Computed values

| Formula | Case | Theory | Remark | Initial-state In 1s core-level binding energy shift relative to the In average in the defect-free film [eV] | Initial-state In 1s core-level binding energy shift relative to the same atom in the defect-free structure [eV] |
|---|---|---|---|---|---|
| amorphous mixed oxide of indium, gallium and zinc in the atomic proportions 1:4:1 | In atom (bonded to 5 O; 3.39 Å from the defect) at an O vacancy holding two H (charge 0; as two H on metals; the missing O was bonded to 1 In, 1 Ga and 1 Zn; nearest metals Zn at 2.1 Å, Ga at 2.2 Å, In at 2.6 Å, Ga at 2.8 Å and Zn at 3.1 Å) | DFT-r2SCAN | not checked against measurements; a learned potential made the glass; with the core hole its sign may differ | 0.21 | -0.07 |
| a-InGaO (In:Ga = 2:1) | In atom (bonded to 5 O; 2.78 Å from the defect) at interstitial H (charge -1; as H on metal; nearest metals Ga at 1.7 Å, In at 2.2 Å, In at 2.8 Å, Ga at 2.9 Å and Ga at 3.1 Å) | DFT-r2SCAN | not checked against measurements; a learned potential made the glass; the structure isn't a minimum in HSE06; usually not the lowest form at this charge; without the cell's charged background, about 0.2 eV higher per unit of positive charge; with the core hole its sign may differ | 0.56 | 0.47 |
| a-InZnO (In:Zn = 2:1) | In atom (with a share of the trapped electrons; neighbours O at 2.07, 2.40, 2.41 and 2.46 Å; nearest metal In at 3.00 Å; 1.59 Å from the defect) at an O vacancy (charge 0; the missing O was bonded to 3 In and 1 Zn; nearest metals In at 1.6 Å, In at 2.1 Å, In at 2.4 Å, Zn at 2.7 Å and In at 3.7 Å) | DFT-r2SCAN | not checked against measurements; a learned potential made the glass; it may ionize in a larger cell; with the core hole its sign may differ | 0.40 | 0.30 |
| amorphous mixed oxide of indium, gallium and zinc in the atomic proportions 2:1:2 | In atom (bonded to 5 O; to 4 O without the defect; 3.96 Å from the defect) at interstitial H (charge -1; as H on metal; nearest metals In at 1.8 Å, In at 2.0 Å, Zn at 2.4 Å, Zn at 2.7 Å and In at 3.2 Å) | DFT-r2SCAN | not checked against measurements; a learned potential made the glass; usually not the lowest form at this charge; without the cell's charged background, about 0.2 eV higher per unit of positive charge; with the core hole its sign may differ | -0.01 | -0.15 |
| amorphous mixed oxide of indium, gallium and zinc in the atomic proportions 1:2:1 | In atom (bonded to 5 O; 3.29 Å from the defect) at an O vacancy holding one H (charge +1; as H on metal; the missing O was bonded to 2 In, 1 Ga and 1 Zn; nearest metals Zn at 2.0 Å, In at 2.2 Å, In at 2.3 Å, Ga at 2.5 Å and In at 3.3 Å) | DFT-r2SCAN | not checked against measurements; a learned potential made the glass; without the cell's charged background, about 0.2 eV higher per unit of positive charge; with the core hole its sign may differ | 0.31 | 0.17 |
| amorphous mixed oxide of indium, gallium and zinc in the atomic proportions 10:1:1 | In atom (with a share of the trapped electrons; neighbours O at 2.17, 2.17, 2.21 and 2.22 Å; nearest metal In at 2.96 Å; 1.8 Å from the defect) at an O vacancy holding one H (charge -1; as H on metal; the missing O was bonded to 3 In; nearest metals In at 1.8 Å, In at 2.2 Å, In at 2.2 Å, In at 2.9 Å and In at 3.6 Å) | DFT-r2SCAN | not checked against measurements; a learned potential made the glass; it may ionize in a larger cell; metals trap two of the electrons, and in HSE06 such forms are almost never as stable as charge +1; without the cell's charged background, about 0.2 eV higher per unit of positive charge; with the core hole its sign may differ | 0.11 | 0.07 |
| amorphous In-Ga oxide (In:Ga = 1:5) | In atom (bonded to 6 O; to 5 O without the defect; 3.22 Å from the defect) at interstitial H (charge -1; as H on metal; nearest metals Ga at 1.5 Å, Ga at 2.7 Å, Ga at 2.9 Å, In at 3.2 Å and Ga at 3.3 Å) | DFT-r2SCAN | not checked against measurements; a learned potential made the glass; usually not the lowest form at this charge; includes a lasting rearrangement of the glass; without the cell's charged background, about 0.2 eV higher per unit of positive charge; with the core hole its sign may differ | 0.07 | -0.16 |
| a-InZnO (In:Zn = 5:1) | In atom (bonded to 5 O; 3.44 Å from the defect) at an O vacancy (charge +2; the missing O was bonded to 3 In; nearest metals In at 2.5 Å, In at 2.6 Å, In at 2.6 Å, In at 3.4 Å and In at 3.4 Å) | DFT-r2SCAN | not checked against measurements; a learned potential made the glass; without the cell's charged background, about 0.2 eV higher per unit of positive charge; with the core hole its sign may differ | 0.01 | 0.12 |
| amorphous In-Ga oxide (In:Ga = 3:1) | In atom (with a share of the trapped electrons; neighbours O at 2.18, 2.23, 2.25, 2.26 and 2.34 Å; nearest metal In at 2.78 Å; 1.97 Å from the defect) at an O vacancy with one H 2.3 Å away (charge -1; as H on metal; the missing O was bonded to 3 In; the metals nearest to the vacant site are In at 1.3 Å, In at 2.0 Å, In at 2.5 Å, In at 3.7 Å and In at 3.8 Å) | DFT-r2SCAN | not checked against measurements; a learned potential made the glass; the structure isn't a minimum in HSE06; it may ionize in a larger cell; metals trap two of the electrons, and in HSE06 such forms are almost never as stable as charge +1; without the cell's charged background, about 0.2 eV higher per unit of positive charge; with the core hole its sign may differ | 0.22 | 0.38 |
| amorphous mixed oxide of indium, gallium and zinc in the atomic proportions 3:1:2 | In atom (bonded to 6 O; 3.60 Å from the defect) at interstitial H (charge -1; as H on metal; nearest metals Zn at 1.7 Å, In at 1.8 Å, In at 2.8 Å, In at 2.8 Å and Ga at 3.4 Å) | DFT-r2SCAN | not checked against measurements; a learned potential made the glass; usually not the lowest form at this charge; without the cell's charged background, about 0.2 eV higher per unit of positive charge; with the core hole its sign may differ | -0.41 | 0.02 |
| a-InZnO (In:Zn = 1:2) | In atom (bonded to 5 O; 3.09 Å from the defect) at an O vacancy with one H 4.2 Å away (charge -1; as H on metal; the missing O was bonded to 2 In and 2 Zn; the metals nearest to the vacant site are In at 1.6 Å, Zn at 2.0 Å, Zn at 2.5 Å, In at 3.1 Å and Zn at 3.3 Å) | DFT-r2SCAN | not checked against measurements; a learned potential made the glass; it may ionize in a larger cell; metals trap two of the electrons, and in HSE06 such forms are almost never as stable as charge +1; without the cell's charged background, about 0.2 eV higher per unit of positive charge; with the core hole its sign may differ | -0.23 | -0.16 |
| amorphous mixed oxide of indium, gallium and zinc in the atomic proportions 3:2:1 | In atom (neighbours O at 2.04, 2.13, 2.22, 2.43 and 2.60 Å; H at 1.79 Å; nearest metal Ga at 3.14 Å; 1.79 Å from the defect) at interstitial H (charge -1; as H on metal; nearest metals In at 1.8 Å, Ga at 1.9 Å, Ga at 2.3 Å, In at 2.6 Å and Ga at 3.7 Å) | DFT-r2SCAN | not checked against measurements; a learned potential made the glass; usually not the lowest form at this charge; includes a lasting rearrangement of the glass; without the cell's charged background, about 0.2 eV higher per unit of positive charge; with the core hole its sign may differ | 0.47 | 0.07 |
| a-InGaO (In:Ga = 1:2) | In atom (bonded to 5 O and 1 H; to 6 O without the defect; 2.11 Å from the defect) at interstitial H (charge -1; as H on metal; nearest metals Ga at 1.7 Å, In at 2.1 Å, Ga at 2.5 Å, Ga at 3.1 Å and Ga at 3.4 Å) | DFT-r2SCAN | not checked against measurements; a learned potential made the glass; usually not the lowest form at this charge; without the cell's charged background, about 0.2 eV higher per unit of positive charge; with the core hole its sign may differ | 0.36 | 0.18 |
| amorphous mixed oxide of indium, gallium and zinc in the atomic proportions 3:1:1 | In atom (bonded to 6 O; 3.21 Å from the defect) at interstitial H (charge -1; as a hydroxyl; nearest metals Zn at 2.3 Å, In at 2.4 Å, In at 2.5 Å, In at 3.0 Å and In at 3.2 Å) | DFT-r2SCAN | not checked against measurements; a learned potential made the glass; it may ionize in a larger cell; metals trap two of the electrons, and in HSE06 such forms are almost never as stable as charge +1; without the cell's charged background, about 0.2 eV higher per unit of positive charge; with the core hole its sign may differ | 0.07 | 0.25 |
| amorphous mixed oxide of indium, gallium and zinc in the atomic proportions 4:2:3 | In atom (bonded to 5 O; to 6 O without the defect; 2.45 Å from the defect) at an O vacancy (charge +2; the missing O was bonded to 4 In; nearest metals In at 2.3 Å, In at 2.5 Å, In at 2.6 Å, Zn at 3.2 Å and In at 3.4 Å) | DFT-r2SCAN | not checked against measurements; a learned potential made the glass; without the cell's charged background, about 0.2 eV higher per unit of positive charge; with the core hole its sign may differ | 0.20 | 0.10 |
| non-crystalline InGaZnO<sub>4</sub> | In atom (bonded to 5 O; to 6 O without the defect; 2.53 Å from the defect) at an O vacancy holding one H (charge -1; as H on metal; the missing O was bonded to 3 In and 1 Zn; nearest metals In at 1.7 Å, Zn at 1.7 Å, In at 2.1 Å, In at 2.5 Å and Ga at 3.6 Å) | DFT-r2SCAN | not checked against measurements; a learned potential made the glass; it may ionize in a larger cell; metals trap two of the electrons, and in HSE06 such forms are almost never as stable as charge +1; without the cell's charged background, about 0.2 eV higher per unit of positive charge; with the core hole its sign may differ | 0.10 | 0.23 |
| non-crystalline In<sub>2</sub>O<sub>3</sub> | In atom (bonded to 4 O; 3.60 Å from the defect) at an O vacancy (charge 0; the missing O was bonded to 4 In; nearest metals In at 1.9 Å, In at 2.0 Å, In at 2.4 Å, In at 2.5 Å and In at 3.6 Å) | DFT-r2SCAN | not checked against measurements; a learned potential made the glass; it may ionize in a larger cell; with the core hole its sign may differ | 0.32 | -0.02 |
| amorphous mixed oxide of indium, gallium and zinc in the atomic proportions 4:1:1 | In atom (bonded to 5 O and 1 H; to 5 O without the defect; 1.99 Å from the defect) at an O vacancy with one H 3.5 Å away (charge -1; as H on metal; the missing O was bonded to 2 In and 1 Ga; the metals nearest to the vacant site are In at 1.7 Å, In at 1.8 Å, In at 2.1 Å, In at 3.0 Å and In at 3.6 Å) | DFT-r2SCAN | not checked against measurements; a learned potential made the glass; it may ionize in a larger cell; metals trap two of the electrons, and in HSE06 such forms are almost never as stable as charge +1; without the cell's charged background, about 0.2 eV higher per unit of positive charge; with the core hole its sign may differ | -0.12 | 0.05 |